DFT results

A slab cut parallel to the (110) plane of titanium hydride (~8 Å thick) was studied in WC, where its DOS near E$_{F}$ (about ±0.2 eV) equals 0.509 states/eV per atom.
Within GGA-PBE, a (100)-oriented orthorhombic GeSc$_{2}$Se$_{2}$Te$_{2}$ surface (Imm2) (d$_{slab}$ = 8.4 Å) (remark: doubtful: it includes the strain energy of another functional's geometry) is found to have a surface formation energy of 0.19 J/m^2.
The $\mathrm{Vac_{Hf}}^{0}$ defect in tetragonal HfZr$_{3}$O$_{8}$ (P$\bar{4}$m2) (periodic cell with 48 atoms) was studied in rev-vdW-DF2, where its M$_{tot}$ per cell equals 4.001 Bohr magnetons and its maximum local spin moment equals 0.536 Bohr magnetons.
Within r²SCAN, orthorhombic Hf$_{3}$CoNiSi$_{3}$ (Cmc2$_{1}$) is found to have a mean Ni–neighbor distance (4 nearest neighbors) of 2.317 Å.
Within LAK, ZrScBC2 (Cmcm) (remark: doubtful: it includes the strain energy of another functional's geometry) is found to have a mixing energy relative to Sc$_{2}$BC$_{2}$ and Zr$_{2}$BC$_{2}$ in the I4/mmm structure of -27.34 meV/atom.
cubic CsRbTeBr$_{6}$ (F$\bar{4}$3m) was studied in PBE0@PBE, where its calculated maximum gap around the Fermi energy equals 3.520 eV and its calculated E$_{gap}$ (HOMO-LUMO) equals 3.520 eV.
The $\mathrm{N_{O}}$ defect (next to 2 Zr) in tetragonal Ba$_{2}$ZrSnO$_{6}$ (P4/mmm) (1-in-24 replacement) was studied in GGA-PBEsol, where its M$_{tot}$ per cell equals 1 Bohr magnetons and its maximum local spin moment equals 0.471 Bohr magnetons.
Within PET-OMAD-S+D3(BJ) (machine-learned potential), trigonal In$_{6}$As$_{3}$SbP$_{2}$ (P31m) is found to have a ΔH$_{f}$ of -0.10 eV atom⁻¹.
Within GGA-PBE, a neutral Sr vacancy in SrMg2 (P63/mmc) (36-atom cell, Mg-rich) (remark: doubtful: it includes the strain energy of another functional's geometry) is found to have an E$_{f}$ of 1.30 eV.
Within GGA-PBEsol, orthorhombic Ba$_{2}$CuO$_{3}$ (Immm) is found to have a V/N of 16.7 Å³ per atom.
trigonal ZrSSe (P3m1) was studied in HSE06@PBE, where its calculated smallest direct gap equals 2.273 eV.
Within GGA-PBE, orthorhombic Fe$_{2}$Pd$_{3}$Pt$_{3}$ (Fmm2) is found to have a DOS near E$_{F}$ (about ±0.4 eV) of 0.965 states/eV per atom, a spin polarization near E$_{F}$ of -19.65 %, a maximum local spin moment of 3.144 Bohr magnetons and a mixing energy relative to FePd$_{3}$ and FePt$_{3}$ in the Pmmm structure of -32.82 meV/atom.